Calculated properties

When an orthorhombic ZrCoGe(100) slab in Pnma (film thickness 13.0 Å) is calculated with GGA-PBEsol, the density of states N(E) averaged over approximately EF ± 0.2 eV is 0.768 states/eV per atom. We ran HSE on a tetragonal Mo₄Rh₅Zn(110) slab in P4/mmm (film thickness 5.8 Å) and found that its density of states N(E) averaged over approximately EF ± 0.2 eV is 0.719 states/eV per atom. We ran r²SCAN on hexagonal NbGe₂ in P6₄22 and found that its density of states N(E) averaged over approximately EF ± 0.2 eV is 0.383 states/eV per atom. We ran vdW-DF on a tetragonal Y₄Sc₃(101) slab in I4/mmm (film thickness 10.2 Å) and found that its density of states N(E) averaged over approximately EF ± 0.2 eV is 1.759 states/eV per atom. When a (110)-cut slab of IrCu (thickness ≈ 8 Å, indexed as {110} in the underlying tetragonal cell, Ru substituted for the outermost Cu) is calculated with r²SCAN, the density of states N(E) averaged over approximately EF ± 0.2 eV is 1.223 states/eV per atom. We ran HSE on tetragonal Sc₄RhPd₃ in P4/mmm and found that its density of states N(E) averaged over approximately EF ± 0.2 eV is 0.469 states/eV per atom. We ran r2SCAN+SOC on a monoclinic Pd₃Ag₂Sn(001) slab in P2/m (film thickness 20.8 Å) and found that its density of states N(E) averaged over approximately EF ± 0.2 eV is 0.322 states/eV per atom. When a (001) film of La3Pt3P2 (about 8 Å thick (on the ordered crystal's own axes), with Ag for the outermost Pt) is calculated with r²SCAN, the density of states N(E) averaged over approximately EF ± 0.2 eV is 0.645 states/eV per atom. We ran LDA on an orthorhombic Ca₃Al₂Si₂(010) slab in Immm (film thickness 6.7 Å) and found that its density of states N(E) averaged over approximately EF ± 0.2 eV is 0.544 states/eV per atom. We ran LDA on an orthorhombic LaAlGe₂(001) slab in Cmcm (film thickness 11.8 Å) and found that its density of states N(E) averaged over approximately EF ± 0.2 eV is 0.416 states/eV per atom. When the (110) surface of Co4NiIn5 in P4/mmm (8.7 Å film) is calculated with HSE12, the density of states N(E) averaged over approximately EF ± 0.2 eV is 0.199 states/eV per atom, the spin polarization around the Fermi energy is 11.68 % and the maximum local spin moment is 1.929 μ_B. We ran GGA-PBEsol on a tetragonal Np₂Rh₂In(100) slab in P4/mbm (film thickness 7.5 Å) and found that its density of states N(E) averaged over approximately EF ± 0.2 eV is 2.809 states/eV per atom, its spin polarization around the Fermi energy is 75.81 % and its maximum local spin moment is 3.429 μ_B. We ran GGA-PBEsol on tetragonal RhAu₂Zn₃ in P4/mmm and found that its density of states N(E) averaged over approximately EF ± 0.2 eV is 0.255 states/eV per atom. When a tetragonal Mn₂Fe₃Pd₃Ni₂(110) slab in P4mm (film thickness 3.8 Å) is calculated with HSEsol (remark: not the ground state), the density of states N(E) averaged over approximately EF ± 0.2 eV is 0.252 states/eV per atom, the spin polarization around the Fermi energy is -28.63 % and the maximum local spin moment is 4.517 μ_B. When a (100)-cut slab of HfWTi₂O₈ (film thickness ca. 10 Å, Miller indices {100} referred to the underlying tetragonal lattice) is calculated with r²SCAN (remark: doubtful: the cell isn't fully relaxed), the density of states N(E) averaged over approximately EF ± 0.2 eV is 0.182 states/eV per atom, the spin polarization around the Fermi energy is 77.77 % and the maximum local spin moment is 0.791 μ_B. When the (110) surface of ScFeAl2 in P4/mmm (8.3 Å film) is calculated with HSE, the density of states N(E) averaged over approximately EF ± 0.2 eV is 0.357 states/eV per atom, the spin polarization around the Fermi energy is 5.93 % and the maximum local spin moment is 2.830 μ_B. When a tetragonal Ti₃Ge₂(100) slab in P4/mbm (film thickness 13.5 Å) is calculated with GGA-PBEsol, the density of states N(E) averaged over approximately EF ± 0.2 eV is 1.067 states/eV per atom. When a monoclinic Ti₃Zr₂C₂N₃(100) slab in C2/m (film thickness 13.5 Å) is calculated with vdW-DF-cx, the density of states N(E) averaged over approximately EF ± 0.2 eV is 0.372 states/eV per atom. When a hexagonal TaCo(101̄0) slab in P6₃/mmc (film thickness 4.3 Å) is calculated with r²SCAN, the density of states N(E) averaged over approximately EF ± 0.2 eV is 0.946 states/eV per atom, the spin polarization around the Fermi energy is -42.42 % and the maximum local spin moment is 1.691 μ_B. When an orthorhombic Zr₃ZnN(110) slab in Cmcm (film thickness 12.7 Å) is calculated with r²SCAN, the density of states N(E) averaged over approximately EF ± 0.2 eV is 0.846 states/eV per atom. When a tetragonal HfTi₂C₂N(110) slab in I4mm (film thickness 8.8 Å) is calculated with HSE03+SOC, the density of states N(E) averaged over approximately EF ± 0.2 eV is 0.192 states/eV per atom. When the (10-10) surface of Sc3PtZn3Si2 in P-62m (22.5 Å film) is calculated with r2SCAN+SOC, the density of states N(E) averaged over approximately EF ± 0.2 eV is 0.353 states/eV per atom. When a rocksalt AmP(001) slab (film thickness 14.0 Å) is calculated with GGA-PBEsol (remark: doubtful), the density of states N(E) averaged over approximately EF ± 0.2 eV is 1.524 states/eV per atom. We ran r²SCAN on the (100) surface of BaCo2Ge2 in I4/mmm (7.9 Å film) and found that its density of states N(E) averaged over approximately EF ± 0.2 eV is 0.706 states/eV per atom.